Calculated properties

tetragonal Ca2 Fe1 Ir3 Si4 in P-4m2, #115 / r2SCAN / ⟨q_Bader⟩(Ca): 1.42 e / ⟨q_Bader⟩(Fe): 0.07 e / ⟨q_Bader⟩(Ir): -2.17 e / ⟨q_Bader⟩(Si): 0.90 e
Ba3Ca in P4/mmm / r2SCAN / ⟨q_Bader⟩(Ba): 0.30 e / ⟨q_Bader⟩(Ca): -0.91 e
Sm-type Ho / r2SCAN / ⟨q_Bader⟩(Ho): 0.00 e
tetragonal Ce1 F8 La1 Li2 in I-4, #82 / r2SCAN+U / ⟨q_Bader⟩(Li): 0.92 e / ⟨q_Bader⟩(La): 2.38 e / ⟨q_Bader⟩(Ce): 2.37 e / ⟨q_Bader⟩(F): -0.82 e
monoclinic Br7 Tb6 in C2/m, #12 / r2SCAN+rVV10 / ⟨q_Bader⟩(Tb): 0.89 e / ⟨q_Bader⟩(Br): -0.76 e
TlBiW2O8 in C2/c / r2SCAN / ⟨q_Bader⟩(Tl): 0.86 e / ⟨q_Bader⟩(Bi): 2.14 e / ⟨q_Bader⟩(W): 3.07 e / ⟨q_Bader⟩(O): -1.14 e
monoclinic C14H12B2O4 in P21/c, #14 / r2SCAN+rVV10 / ⟨q_Bader⟩(C): -0.14 e / ⟨q_Bader⟩(H): 0.26 e / ⟨q_Bader⟩(B): 2.30 e / ⟨q_Bader⟩(O): -1.45 e
tetragonal Ga4 Ni1 Sc5 in P4/mmm, #123 / r2SCAN / ⟨q_Bader⟩(Sc): 1.41 e / ⟨q_Bader⟩(Ni): -1.59 e / ⟨q_Bader⟩(Ga): -1.36 e
orthorhombic Ba1 Li1 Mn1 O3 in Cmcm, #63 / r2SCAN+U / ⟨q_Bader⟩(Li): 0.89 e / ⟨q_Bader⟩(Ba): 1.53 e / ⟨q_Bader⟩(Mn): 1.70 e / ⟨q_Bader⟩(O): -1.37 e
Zn2CoTeO6 in C2/c / r2SCAN+U / ⟨q_Bader⟩(Zn): 1.36 e / ⟨q_Bader⟩(Co): 1.42 e / ⟨q_Bader⟩(Te): 3.42 e / ⟨q_Bader⟩(O): -1.26 e
monoclinic Cl3 K2 N3 O6 Pt1 in P21/m, #11 / r2SCAN / ⟨q_Bader⟩(K): 0.90 e / ⟨q_Bader⟩(Pt): 1.14 e / ⟨q_Bader⟩(N): 0.53 e / ⟨q_Bader⟩(Cl): -0.53 e / ⟨q_Bader⟩(O): -0.49 e
orthorhombic Au1 Zn3 Zr3 in Imm2, #44 / r2SCAN / ⟨q_Bader⟩(Zr): 1.22 e / ⟨q_Bader⟩(Au): -1.43 e / ⟨q_Bader⟩(Zn): -0.74 e
orthorhombic Cu1 La2 Ni1 Zn4 in Amm2, #38 / r2SCAN / ⟨q_Bader⟩(La): 1.32 e / ⟨q_Bader⟩(Ni): -0.71 e / ⟨q_Bader⟩(Cu): -0.64 e / ⟨q_Bader⟩(Zn): -0.32 e
Hf4CoAu in P4/mmm / r2SCAN / ⟨q_Bader⟩(Hf): 0.70 e / ⟨q_Bader⟩(Co): -1.37 e / ⟨q_Bader⟩(Au): -1.43 e
tetragonal Rh1 Sn4 Zn1 in I4/mcm, #140 / r2SCAN / ⟨q_Bader⟩(Rh): -0.83 e / ⟨q_Bader⟩(Zn): 0.20 e / ⟨q_Bader⟩(Sn): 0.16 e
orthorhombic Au2 O3 in Fdd2, #43 / r2SCAN / ⟨q_Bader⟩(Au): 1.24 e / ⟨q_Bader⟩(O): -0.82 e